DFT results

Crystal	Space group	Functional	Formation energy [eV/atom]
Ca3 Cu1 N2 O1	P4/mmm	SevenNet-l3i5 (machine-learned potential)	-1.25
RhSnTe	P21/c	SevenNet-l3i5 (machine-learned potential)	-0.52
ZrWSe2Te2	P-3m1	r²SCAN+rVV10	-0.55
Cu2 Mg1 O2 Se2 Sr2	I4/mmm	MACE-MPA-0 (machine-learned potential)	-1.72